Calculated properties

At the transition-state theory on r2SCAN+rVV10 (no better than guessing on published processes) level, the initial uptake of TiCl4 with no inhibitor on TiN(111) bearing a full monolayer of O on the next N sites, one third of them capped with H, vs. amorphous TiO2 at 4.1 OH/nm² (gas-phase precursor at a pressure of 10 Pa) (remark: this method missed its lab check on sticking probabilities; first steps on ideal surfaces, not a film's selectivity; one patch of a glass that a learned potential made; this approach missed its lab check on selectivity; uptake on TiO2 may be too high) shows a log10 of the uptake rate on oxidised TiN over that on TiO2 (150 °C) of -0.2, a log10 of the uptake rate on oxidised TiN over that on TiO2 (250 °C) of -0.7 and a log10 of the uptake rate on oxidised TiN over that on TiO2 (350 °C) of -1.1.